DFT results

| crystal | space group | case | functional | remark | highest-frequency Γ mode without LO–TO splitting [cm-1] | measured |
|---|---|---|---|---|---|---|
| VRu2Zn | P4/mmm | -0.5% uniaxial strain along [110] | HSE03 | without LO-TO splitting | 296 | - |
| orthorhombic NiGe | Pnma | -2% biaxial strain in the (001) plane | PBEsol | without LO-TO splitting | 292 | - |
| Ni2CuSb | Fm-3m | - | r2SCAN | without LO-TO splitting | 214 | - |
| TiNiSi2 | P4/nmm | - | PBEsol | without LO-TO splitting | 395 | - |
| K2MgGeTe4 | I-42m | - | PBEsol | without LO-TO splitting | 261 | - |
| tetragonal PtO | - | - | r2SCAN | without LO-TO splitting | 640 | highest zone-centre phonon 657 cm⁻¹ (B1g, highest of Raman-active modes only, Raman scattering) |
| Sr2GaGe | Amm2 | - | PBEsol | without LO-TO splitting | 183 | - |
| ZrHfNiSi3 | Amm2 | - | r2SCAN | without LO-TO splitting | 378 | - |
| K2TaNbO6 | Imm2 | - | PBEsol | without LO-TO splitting | 901 | - |
| W2TiC2Si | Amm2 | - | PBEsol | without LO-TO splitting | 645 | - |
| BaGa2As2 | R-3m | - | MACE-MPA-0 (machine-learned potential) | without LO-TO splitting | 240 | - |
| CdAs2 | I4_122 | at 3 GPa | PBEsol | without LO-TO splitting | 263 | - |
| Ca2Mg3Pd2 | C2/m | - | HSE06 | without LO-TO splitting | 263 | - |
| MoCo | P4/mmm | +1% biaxial strain in the (001) plane | LDA | without LO-TO splitting | 237 | - |
| Ni4Zn3Al | I4/mmm | at 5 GPa | HSE03 | without LO-TO splitting | 340 | - |
| HgSbP | Cm | +1.6% uniaxial strain along [010] | r2SCAN+D3(BJ) | without LO-TO splitting | 348 | - |
| Mg3Hf2TiIr3Ga3 | Imm2 | +3.6% biaxial strain in the (001) plane, other dimensions held | r2SCAN | without LO-TO splitting | 332 | - |
| stannite-type Ag2ZnSnS4 | - | +0.5% biaxial strain in the (001) plane | CAM-B3LYP | without LO-TO splitting | 348 | - |
| BiGaO3 | Pcca | -2.4% uniaxial strain along [001] | r2SCAN+D4 | without LO-TO splitting | 747 | - |
| CuGa3Sb2Te2 | P-4m2 | - | PBEsol | without LO-TO splitting | 225 | - |
| Fe2Pd4CuPt | Cmmm | at 4 GPa | r2SCAN | without LO-TO splitting | 250 | - |
| W2CuPd3 | Pmm2 | - | PET-MAD-S 1.6 (machine-learned potential) | without LO-TO splitting | 221 | - |
| LaPt4Pd | P-6m2 | - | PBEsol | without LO-TO splitting | 233 | - |
| B2NP | R3m | - | PET-OMat-S (machine-learned potential) | without LO-TO splitting | 1062 | - |
| chalcopyrite CdGeP2 | - | +0.5% biaxial strain in the (001) plane | PET-OMat-S (machine-learned potential) | without LO-TO splitting | 363 | - |
| ZrNiAuAl | P-6m2 | - | EAM (force field) | without LO-TO splitting | 266 | - |
| ZnSb2 | I4122 | - | r2SCAN | without LO-TO splitting | 176 | - |
| PtLiAgSb | F-43m | - | PBEsol | without LO-TO splitting | 303 | - |
| AlHfBi | P4/nmm | on the lattice of MgHfBi | HSE06 | without LO-TO splitting | 239 | - |
| CoPt7 | Fm-3m | - | HSE06 | doubtful; without LO-TO splitting | 206 | - |
| InGa3AsBi3 | Amm2 | -0.5% biaxial strain in the (001) plane | MACE-MPA-0+D3(BJ) (machine-learned potential) | without LO-TO splitting | 220 | - |
| CsAgAlF6 | C2 | - | r2SCAN | without LO-TO splitting | 616 | - |